DFT results

Calculations on orthorhombic CClF3 (Cmc21, #36) with HSE06 yield an atomic volume of 23.4 Å³/atom. With r2SCAN+rVV10, we obtain for orthorhombic NaTaO2(OH)2 (Fdd2, #43) an atomic volume of 9.5 Å³/atom.